Computed values

Compound & Space group & Functional & Result \\
\hline
Sn3Se3S & P2_1/m, monoclinic & r2SCAN & density 5.45 g cm⁻³; signed distance to the hull of all other phases (positive above) 34 meV/atom; cohesive energy (E_coh) 3.31 eV atom⁻¹ \\
half-Heusler ZrRhBi & - & r2SCAN & density 10.18 g cm⁻³; signed distance to the hull of all other phases (positive above) -233 meV/atom; cohesive energy (E_coh) 5.29 eV atom⁻¹ \\
Sc2Au3Ga5 intermetallic & Ibam, orthorhombic & r2SCAN & density 9.35 g cm⁻³; signed distance to the hull of all other phases (positive above) 76 meV/atom; cohesive energy (E_coh) 3.73 eV atom⁻¹; N(EF) 0.39 per eV per atom \\
Nd5AsTe4 & R-3m, rhombohedral & r2SCAN+rVV10 & density 7.06 g cm⁻³; signed distance to the hull of all other phases (positive above) 16 meV/atom; N(EF) 0.51 per eV per atom \\
ScFeAl intermetallic & Cmcm, orthorhombic & r2SCAN & density 4.37 g cm⁻³; signed distance to the hull of all other phases (positive above) 0 meV/atom; cohesive energy (E_coh) 4.47 eV atom⁻¹; N(EF) 0.58 per eV per atom \\
Nb6GaC4 (niobium gallium carbide) & Cmcm, orthorhombic & r2SCAN & density 7.85 g cm⁻³; signed distance to the hull of all other phases (positive above) 19 meV/atom; cohesive energy (E_coh) 7.18 eV atom⁻¹; N(EF) 0.35 per eV per atom \\
La5RhIn2 intermetallic & I4/mcm, tetragonal & r2SCAN+rVV10 & density 6.97 g cm⁻³; signed distance to the hull of all other phases (positive above) 52 meV/atom; cohesive energy (E_coh) 4.57 eV atom⁻¹; N(EF) 0.89 per eV per atom \\
LuMn6Sn4Ge2 & P6/mmm & r2SCAN & density 8.16 g cm⁻³; signed distance to the hull of all other phases (positive above) 1 meV/atom; cohesive energy (E_coh) 3.65 eV atom⁻¹; N(EF) 0.55 per eV per atom \\